{"compound": "Mo3Al", "space_group": "Pm-3n", "system": "free-standing 1.42 nm thick (100) film, 11 atomic layers, both faces Al/Mo-terminated, 300 K, current along the less conductive in-plane <100> axis, by projection on atomic spheres", "method": "r²SCAN", "layer-resolved ballistic conductance fraction (layer 1 from the top, mixed Al–Mo plane) [%]": 17.0, "ballistic conductance projected onto layer 2 from the top (Mo), normalised to the total [%]": 9.7, "layer-resolved ballistic conductance fraction (layer 3 from the top, mixed Al–Mo plane) [%]": 11.3, "ballistic conductance projected onto layer 4 from the top (Mo), normalised to the total [%]": 4.6, "layer-resolved ballistic conductance fraction (layer 5 from the top, mixed Al–Mo plane) [%]": 7.3, "ballistic conductance projected onto layer 6 from the top (Mo), normalised to the total [%]": 4.1}
{"compound": "Os2Al3", "space_group": "I4/mmm, #139", "system": "free-standing (001) slab, 2.83 nm thick,, conduction along [010] at 300 K, partitioned by atomic-sphere projection weights, slab of 20 atomic layers cleaved to leave Al 1.26 Å above the underlying Os plane on each face", "method": "r²SCAN", "ballistic conductance projected onto layer 7 from the top (Os), normalised to the total [%]": 12.5, "ballistic conductance projected onto layer 8 from the top (Al), normalised to the total [%]": 0.5, "ballistic conductance projected onto layer 9 from the top (Os), normalised to the total [%]": 13.2, "ballistic conductance projected onto layer 10 from the top (Al), normalised to the total [%]": 1.1}
{"compound": "Ta2N", "space_group": "P-3m1", "system": "free-standing 0.98 nm thick (0001) film, 6 atomic layers, both faces Ta-terminated and cut 1.26 Å above the next N layer, 300 K, current along [11-20], by projection on atomic spheres", "method": "r²SCAN", "ballistic conductance projected onto layer 1 from the top (Ta), normalised to the total [%]": 22.3, "ballistic conductance projected onto layer 2 from the top (N), normalised to the total [%]": 5.4, "ballistic conductance projected onto layer 3 from the top (Ta), normalised to the total [%]": 22.4, "ballistic conductance projected onto layer 4 from the top (Ta), normalised to the total [%]": 22.3, "ballistic conductance projected onto layer 5 from the top (N), normalised to the total [%]": 5.4, "ballistic conductance projected onto layer 6 from the top (Ta), normalised to the total [%]": 22.2}
{"compound": "Pt2Al3", "space_group": "P-3m1", "system": "free-standing 0.65 nm diameter [10-10] nanowire, 15 atoms per repeat, as Al9Pt6, 300 K, current along the wire, by projection on atomic spheres", "method": "r²SCAN", "remark": "partly reconstructed from the ideal cut; very sensitive to the Fermi level", "relative contribution of under-coordinated atoms to the ballistic conductance [%]": 99.0}